DFT results

* TiFe$_2$Al$_5$(100) slab in I4/mmm, no. 139, 3.9-Å-thick slab: EAM (force field) surface energy σ 1.25 J/m^2
* AgHg$_2$BSe$_4$(100) slab in I$\bar{4}$, no. 82, 8.6-Å-thick slab: PET-OMat-S+D3(BJ) (machine-learned potential) surface energy σ 0.49 J/m^2
* YS$_2$(001) slab in P2$_1$/c, no. 14, 11.6-Å-thick slab: optB86b-vdW (remark: doubtful: it includes the strain energy of another functional's geometry) surface energy σ 1.02 J/m^2
* Pd2AgSn8 in C2/m, (100) surface, 8.2 Å film: TM (remark: doubtful: it includes the strain energy of another functional's geometry) surface energy σ 0.79 J/m^2
* La$_3$Ni$_2$Ge$_2$(100) slab in Immm, no. 71, 6.4-Å-thick slab: PET-OMat-S (machine-learned potential) surface energy σ 0.97 J/m^2
* Y$_2$Se$_3$(001) slab in Fddd, no. 70, 6.0-Å-thick slab: PET-MAD-S 1.6 (machine-learned potential) surface energy σ 0.59 J/m^2
* CoCu2Al4 in Cm, (010) surface, 6.9 Å film: HISS (remark: doubtful: it includes the strain energy of another functional's geometry) surface energy σ 1.66 J/m^2
* Tl$_2$WCl$_4$Br$_2$(001) slab in C2/m, no. 12, 11.4-Å-thick slab: rev-vdW-DF2 (remark: doubtful: it includes the strain energy of another functional's geometry) surface energy σ 0.17 J/m^2
* BaZrN$_2$(100) slab in P4/nmm, no. 129, 10.3-Å-thick slab: LDA (remark: doubtful: it includes the strain energy of another functional's geometry) surface energy σ 1.22 J/m^2
* Ca$_4$AuSnN$_2$(010) slab in Amm2, no. 38, 5.2-Å-thick slab: PBEsol surface energy σ 1.13 J/m^2
* BaCa3Ge2 in Pmc21, (110) surface, 4.3 Å film: rev-vdW-DF2 (remark: doubtful: it includes the strain energy of another functional's geometry) surface energy σ 0.73 J/m^2
* BaNiGe in Pnma, (100) surface, 5.9 Å film: HSE06 (remark: doubtful: it includes the strain energy of another functional's geometry) surface energy σ 0.58 J/m^2
* CaScSe$_2$(10$\bar{1}$0) slab in R$\bar{3}$m, no. 166, 3.4-Å-thick slab: LDA (remark: doubtful: it includes the strain energy of another functional's geometry) surface energy σ 1.08 J/m^2
* BaAuGa(001) slab in P2$_1$3, no. 198, 13.8-Å-thick slab: HSE06 (remark: doubtful: it includes the strain energy of another functional's geometry) surface energy σ 0.72 J/m^2
* CaAg2GeSi in I4mm, (100) surface, 6.4 Å film: SevenNet-l3i5 (machine-learned potential) surface energy σ 0.78 J/m^2
* MnFe(11$\bar{2}$0) slab in P$\bar{6}$m2, no. 187, 8.5-Å-thick slab: PBEsol (remark: doubtful) surface energy σ 3.48 J/m^2